According to HSE03, the (110) facet of Ti2VSn (#123) (thickness t = 11.7 Å) has an electron work function of 4.56 eV.
According to GAM, substitutional N on the Se site (site 4 of 5) in a sheet of ordered PtS0.75Se1.25 (N doping level: 20%) (remark: doubtful) has an electron work function of 5.04 eV.
At the DFT-r2SCAN level, a (100)-cut slab of Y2AuSi2 (thickness ≈ 10 Å, indices referred to the ordered cell) shows an electron work function of 3.05 eV.
At the DFT-HSE06 level, the (100) facet of Sc2Co2Zn (#71) (thickness t = 5.9 Å) shows an electron work function of 3.99 eV.
According to r2SCAN+SOC, the (10-10) facet of Pd2Bi (#189) (thickness t = 13.3 Å) has an electron work function of 4.37 eV.
According to TASK, the (11-20) surface of Sc4Cu2ZnAl (R-3m) (11.6 Å film) has an electron work function of 3.43 eV.
At the optB86b-vdW level, the (001) facet of magnesium tetraboride (#62) (thickness t = 7.4 Å) shows an electron work function of 3.90 eV.
According to SOGGA, the (11-20) facet of Sr6Pt2Au (#162) (thickness t = 11.1 Å) has an electron work function of 2.57 eV.
At the rev-vdW-DF2 level, an ultrathin sheet of SnAsSe3 (#186) (layer count 1) shows an electron work function of 5.35 eV.
At the HISS level, the (10-11) surface of Mn3Ge (P63/mmc) (9.0 Å film) (remark: doubtful) shows an electron work function of 3.65 eV.
At the r2SCAN+SOC level, the (100) facet of Sc3Se2S (#71) (thickness t = 5.6 Å) shows an electron work function of 2.94 eV.
At the TASK level, the (001) facet of Nb4SnSe8 (#216) (thickness t = 15.8 Å) shows an electron work function of 4.34 eV.
At the DFT-PBEsol level, the (100) surface of Mg2YAu2 (I4/mmm) (8.1 Å film) shows an electron work function of 3.71 eV.
According to r2SCAN+rVV10, the (100) facet of ScGeSe (#129) (thickness t = 11.0 Å) has an electron work function of 4.48 eV.
According to DFT-PBEsol, the (110) facet of YScIrNi (#216) (thickness t = 11.6 Å) has an electron work function of 3.55 eV.
At the DFT-PBEsol level, the (11-20) facet of HfTi3C2N2 (#160) (thickness t = 6.1 Å) shows an electron work function of 3.55 eV.
At the rev-vdW-DF2 level, the (110) surface of La2ZnIn (P4/mmm) (5.3 Å film) (remark: doubtful: the cells may differ in a second way, such as a distortion that only some of them made, so their differences needn't come from the stated change) shows an electron work function of 3.13 eV.
At the DFT-HSE06 level, the (010) surface of BaIr2Sn2 (Fddd) (8.6 Å film) shows an electron work function of 3.60 eV.
According to DFT-PBEsol, the (110) facet of ordered LaGa0.8Al0.2 (#123) (thickness t = 10.5 Å) has an electron work function of 2.80 eV.
According to v2-sregTM, the (001) facet of Ti2Nb2C3 (#12) (thickness t = 15.8 Å) has an electron work function of 3.53 eV.
According to SOGGA, the (10-10) facet of RhCo (#164) (thickness t = 6.8 Å) has an electron work function of 4.75 eV.
According to v2-sregTM, the (110) facet of Ni3AgAl4 (#123) (thickness t = 10.2 Å) has an electron work function of 4.70 eV.
At the HISS level, the (101) surface of Zr4GeSi (P4/mcc) (4.1 Å film) shows an electron work function of 3.52 eV.
According to TASK, the (100) facet of IrSn4 (#125) (thickness t = 6.3 Å) has an electron work function of 3.92 eV.
At the DFT-HSE06 level, the (11-20) facet of gold (#225) (thickness t = 10.3 Å) shows an electron work function of 4.87 eV. Experimentally, Au (Fm-3m) has a work function of 5.1 eV (approximate value).
At the DFT-HSE06 level, a (001)-cut slab of Ta2W3 (slab thickness ca. 8 Å, Miller indices {100} referred to the underlying cubic lattice) shows an electron work function of 4.08 eV.
At the DFT-r2SCAN level, a (0001)-cut slab of VSn2 (approximately 7 Å thick, with Ge on the outermost Sn sites) (remark: doubtful) shows an electron work function of 4.63 eV.
According to HLE17, the (10-10) facet of SrMgAl4 (#191) (thickness t = 16.1 Å) has an electron work function of 4.67 eV.
At the DFT-r2SCAN level, a (001)-cut slab of SrMgZn (thickness ≈ 8 Å, indices referred to the ordered cell, Ca substituted for the outermost Sr) (remark: doubtful) shows an electron work function of 2.47 eV.
At the DFT-PBEsol level, the (11-20) facet of PdNi3 (#166) (thickness t = 6.4 Å) shows an electron work function of 4.69 eV.
At the DFT-r2SCAN level, the (110) surface of TiAuAl (F-43m) (10.7 Å film) shows an electron work function of 4.17 eV.
At the r2SCAN+rVV10 level, the (10-10) surface of MnGe (P6/mmm) (11.6 Å film) shows an electron work function of 4.53 eV.